Simulation summary

a dielectric-dependent hybrid + SOC run on β-Al1.5Ga0.5O3/β-AlIn0.25Ga0.75O3 on β-AlGaO3(−201) finished: conduction band offset ΔE_c (positive if lower in β-Al1.5Ga0.5O3) = -0.663 eV, calculated bandgap of β-Al1.5Ga0.5O3 = 6.933 eV, calculated bandgap of β-AlIn0.25Ga0.75O3 = 5.849 eV
a dielectric-dependent hybrid + SOC run on KTaO3/NaNbO3 on KTaO3(001) (remark: this method failed a lab check: barrier for electrons) finished: conduction band offset ΔE_c (positive if lower in KTaO3) = -0.386 eV